Si3≡C• dangling bond near the SiO$_2$/4H-SiC polar-face interfaces, model 2, 0.8 Å into the 4H-SiC from interface 2, the C face, (000-1), of 4H-SiC against SiO2, total charge 0, reaction: C• + H2 → C-H + H by LC-ωPBE (remark: one path at one site in one model; the same calculation in HSE06 missed its lab check) -> reverse reaction barrier 0.31 eV
GaN(0001) with three NH$_2$ and one NH$_3$ per four top-layer Ga atoms, one on each, etch step *Ga + *NH2 + HF(g) + HF(g) → *Ga-F + HF(g) + NH3(g) (HF turning NH2 into NH3, with a second HF as the proton's relay), surface area of 1.05 nm² per cell by ωB97M-V//r2SCAN+rVV10 (remark: not checked against measurements; a barrierless path may exist; a higher saddle may lie on the way; the polar slab has an unscreened field; the saddle covers only a later part of the step; the saddle covers only part of the step) -> reverse activation energy from the adsorbed products 0.27 eV
Si(100)-(2×1), with one F on each dimer atom, etch step (*Si)2SnF2 → the surface without it + SnF2(g) (SnF2 leaving; once the site has reacted with 1 F2; Sn in place of the reacting Si atom), 1.18 nm² cell by rev-vdW-DF2//r2SCAN+rVV10 (remark: r2SCAN+rVV10 missed its lab check on barriers; a higher saddle may lie on the way; the product is barely a minimum; the saddle covers only a later part of the step; the saddle covers only part of the step; the saddle may be that of another motion) -> reverse activation energy relative to the adsorbed products -0.02 eV
bare (110) surface of GaAs, etch step *GaF + F2(g) → *GaF-F + F (on 1 As), where F is shared with Ga (F2 splitting its F-F bond; once the site has reacted with 1 F2), simulation cell of 1.35 nm² by r2SCAN+rVV10 (remark: not checked against measurements; a barrierless path may exist; a higher saddle may lie on the way; a lower path may exist; the molecule first splits at other atoms; the saddle covers only a later part of the step; the saddle covers only part of the step) -> reverse barrier height 0.04 eV
Cl-covered Ge(111), reaction PH3(g) + Cl* → PH2* + HCl(g) (exchange with a surface group; the two bonds swap partners) at a surface Ge atom, A = 1.25 nm² per surface cell by r2SCAN+rVV10 (remark: not checked against measurements; a higher saddle may lie on the way; the saddle covers only a later part of the step; the saddle covers only part of the step) -> reverse activation energy from the adsorbed products 1.27 eV
OH-terminated α-cristobalite SiO$_2$(101) with 4.9 OH nm⁻² as single silanols, reaction O-Al(NMe2)2* + NH3 → O-Al(NH2)(NMe2)* + HNMe2 (co-reactant's ligand exchange; following O-H* + Al(NMe2)3 → O-Al(NMe2)2* + HNMe2; the grafted Al is bonded to one O and one OH of the surface), in-plane supercell area of 1.63 nm² by HSE06-D3(BJ)//r2SCAN+rVV10 (remark: r2SCAN+rVV10 missed its lab check on barriers; a higher saddle may lie on the way; the saddle covers only a later part of the step; the saddle covers only part of the step) -> reverse activation energy relative to the adsorbed products 0.18 eV
bare (110) surface of GaP, etch step *GaF2 + F2(g) → *GaF2-F + F (on 1 P), where F is shared with Ga (F2 splitting its F-F bond; once the site has reacted with 2 F2), simulation cell of 1.25 nm² by HSE06-D3(BJ)//r2SCAN+rVV10 (remark: not checked against measurements; a barrierless path may exist; a higher saddle may lie on the way; a lower path may exist; a surface atom is also pulled from its site; the molecule first splits at other atoms; the saddle covers only a later part of the step; the saddle covers only part of the step) -> reverse barrier height 0.08 eV
an As dangling bond (backed by one Al, one Ga and one In) near the interface of Al2O3 on As-terminated In0.5Ga0.5As(001), 1.0 Å into the In0.5Ga0.5As from interface 2, the lower As-terminated (001) face of In0.5Ga0.5As against Al2O3, total charge 0, reaction: As• + H2O → As-OH + H by HISS (remark: one path at one site in one model; the dangling bond's spin starts on another atom; a route with other bond changes is lower; the released atom ends up bonded, not free; an end point may not be fully relaxed; the climb out of an intermediate well exceeds this barrier; more than one step, with one saddle converged; HSE06 and r2SCAN have different tops; not checked against measurements) -> reverse reaction barrier 0.08 eV
hydroxylated wurtzite ZnO(0001) with 5.6×10¹⁴ cm⁻² bridging OH groups, reaction O-H* + ZnMe2 → O-ZnMe* + CH4 (first ligand exchange), A = 1.08 nm² per surface cell by ωB97M-V//r2SCAN+rVV10 (remark: r2SCAN+rVV10 missed its lab check on barriers; a higher saddle may lie on the way; the polar slab has an unscreened field; the saddle covers only a later part of the step; the saddle covers only part of the step) -> reverse activation energy from the adsorbed products 1.02 eV